According to r2SCAN with HSE06 band edges + a polaron self-interaction correction, Sr on Zr's site in HfZrO4 in Cmmm (remark: such peaks were too low in GaN) has a peak emission energy E_em for electron capture at charge -1 (if radiative) of 3.16 eV. At the r2SCAN with HSE06 band edges level, Pd on In's site in InAlP2 in P-4m2 (remark: such peaks were too low in GaN) shows a peak emission energy E_em for electron capture at charge 0 (if radiative) of 1.09 eV.